First-principles data

aluminum titanium selenide AlTi4Se8 [No. 216] | HSE06 | maximum absolute local magnetic moment on Ti (atomic-sphere integration): 0.68 Bohr magnetons
rubidium rhodium chloride Rb2RhCl6 [No. 225] | HSE06 | maximum absolute local magnetic moment on Rh (atomic-sphere integration): 0.69 Bohr magnetons
CuMo3O10·H2O [No. 62] | HSE06 | maximum absolute local magnetic moment on Cu (atomic-sphere integration): 0.79 Bohr magnetons
NaUO2Br2 [No. 38] | HSE06 | maximum absolute local magnetic moment on U (atomic-sphere integration): 0.89 Bohr magnetons